First-principles data

KYGeS3 in Pnma / r2SCAN+rVV10 / decomposition energy ΔE_d (compound minus competing phases): 71 meV/atom / cohesive energy: 4.62 eV per atom
Ga2 S2 Sc4 Si2 Sr1 Y1 in Pmmn, #59 / DFT (r2SCAN) / decomposition energy ΔE_d (compound minus competing phases): 27 meV/atom / electronic density of states at the Fermi level N(E_F): 0.46 per eV per atom
K3Al5Te8 in C2 / r2SCAN+rVV10 / decomposition energy ΔE_d (compound minus competing phases): 70 meV/atom
Sr2MnGeO6 in Fm-3m / r2SCAN+rVV10 / decomposition energy ΔE_d (compound minus competing phases): 38 meV/atom